Within PBEsol + Boltzmann transport with a constant mean free path, orthorhombic TaNiB2 (Pnma) (at the r2SCAN equilibrium geometry, lattice constants ordered b < a < c) (remark: the same calculation in r2SCAN missed its lab check; a component's sign depends on the scattering that is assumed; so anisotropic that a polycrystal's value can lie far from the mean) is found to have an ordinary low-field Hall coefficient R_H for B ∥ a at 295 K (negative for electrons) of -3.71 ×10⁻¹⁰ m³/C, a normal Hall coefficient at 295 K (low field along b, negative for n-type conduction) of 8.30 ×10⁻¹⁰ m³/C, a R_H (ordinary, B → 0, B ∥ c, T = 295 K, negative if electron-like) of 0.865 ×10⁻¹⁰ m³/C and a 295 K ordinary Hall coeff. (low field, avg. over directions, − for electrons, + for holes) of 1.82 ×10⁻¹⁰ m³/C. Within r2SCAN + spin-orbit coupling + Boltzmann transport with a constant relaxation time, tetragonal ScSn2 (I4_1/amd) (r2SCAN lattice parameters and atomic positions) (remark: the same calculation in r2SCAN missed its lab check on Hall coefficients for a constant mean free path; so anisotropic that a polycrystal's value can lie far from the mean) is found to have an ordinary low-field Hall coefficient R_H for B ∥ a at 295 K (negative for electrons) of -2.40 ×10⁻¹⁰ m³/C, a R_H (ordinary, B → 0, B ∥ c, T = 295 K, negative if electron-like) of -0.493 ×10⁻¹⁰ m³/C and a 295 K ordinary Hall coeff. (low field, avg. over directions, − for electrons, + for holes) of -1.76 ×10⁻¹⁰ m³/C. tetragonal LaRhSi3 (I4mm) (r2SCAN lattice parameters and atomic positions) was studied in r2SCAN + Boltzmann transport with a constant mean free path (remark: this method missed its lab check; the bands' parts of the mean Hall coefficient nearly cancel, so unequal scattering could change even its sign), where its ordinary low-field Hall coefficient R_H for B ∥ a at 295 K (negative for electrons) equals 0.467 ×10⁻¹⁰ m³/C, its R_H (ordinary, B → 0, B ∥ c, T = 295 K, negative if electron-like) equals 2.19 ×10⁻¹⁰ m³/C and its 295 K ordinary Hall coeff. (low field, avg. over directions, − for electrons, + for holes) equals 1.04 ×10⁻¹⁰ m³/C. Within LAK + Boltzmann transport with a constant mean free path, Ba3Al2Sn2 (Immm) (r2SCAN structure, axes a < b < c) (remark: the same calculation in r2SCAN missed its lab check; the mean Hall coefficient's sign depends on the scattering that is assumed; so anisotropic that a polycrystal's value can lie far from the mean) is found to have an ordinary low-field Hall coefficient R_H for B ∥ a at 295 K (negative for electrons) of 13.4 ×10⁻¹⁰ m³/C, a normal Hall coefficient at 295 K (low field along b, negative for n-type conduction) of -36.4 ×10⁻¹⁰ m³/C, a R_H (ordinary, B → 0, B ∥ c, T = 295 K, negative if electron-like) of -3.67 ×10⁻¹⁰ m³/C and a 295 K ordinary Hall coeff. (low field, avg. over directions, − for electrons, + for holes) of -8.89 ×10⁻¹⁰ m³/C.